Calculated properties

orthorhombic ordered In0.75Ga0.25P (space group Pmm2) (+3% (001) biaxial strain, out-of-plane dimension fixed) was studied in PBE+D3(BJ), where its average electron effective mass equals 0.04 m0.
Within DFT (PBEsol), tetragonal Al2BiLaO6 (space group P42/mcm) (P = 8 GPa) is found to have an average electron effective mass of 0.45 m0.
Within DFT (PBEsol), rhombohedral ZrSc2SrO6 (space group R32) is found to have an average electron effective mass of 0.68 m0.
monoclinic GaInZnTe4 (space group C2) (+3% (001) biaxial strain, out-of-plane dimension fixed) was studied in r2SCAN meta-GGA, where its average electron effective mass equals 0.13 m0.
trigonal SnO2 (space group P3221) was studied in GLLB-SC, where its average electron effective mass equals 0.40 m0. In experiments on SnO2 (P42/mnm), the electron mass is 0.3 m_e (density-of-states).
Within DFT (PBEsol), rhombohedral Co2Zr2AsSb (space group R3m) is found to have an average electron effective mass of 1.99 m0.
Within WC+SOC, fluorite-type PbF2 ((001) biaxial strain, ε = -1.2%) is found to have an average electron effective mass of 0.74 m0.
tetragonal ordered Ge0.5Si0.5S2 (space group I-4) was studied in WC, where its average electron effective mass equals 0.80 m0.
Within r²SCAN+rVV10, HfZrS4 (space group P2/m) (-2% biaxial strain in the (100) plane) (remark: doubtful) is found to have an average electron effective mass of 0.49 m0.
monoclinic AlIn2ScO6 (space group Cm) (uniaxially strained by +0.5% along [100]) was studied in DFT (PBE), where its average electron effective mass equals 0.31 m0.
Within DFT (PBE), monoclinic ordered Zn0.75Hg0.25Se (space group Pm) is found to have an average electron effective mass of 0.07 m0.
Within DFT (PBE), an ultrathin sheet of Sn2ZrS3Se3 (lattice parameters set to TiSn2S3Se3 values) is found to have an average electron effective mass of 0.38 m0.